Computed values

* Al4Ga2PN5 [#5]: PET-OMAD-S (machine-learned potential) (remark: doubtful: the cell and its end members may not have kept one structure) energy of mixing from Al2GaP3 and Al2GaN3 in the Immm structure 222.3 meV/atom